First-principles data

r2SCAN predicts that Ba2FeNi2N2 [Cmce] has a N 2p PDOS per atom integrated over occupied states of 4.5 and an occupied N 2p band centre relative to EF of -4.71 eV.